Computed values

Formula, Space group, Case, Functional, Vacuum work function [eV]
ZrTa2Nb3, P4/mmm, "(110) surface, 4.7 Å film", AM05, 3.86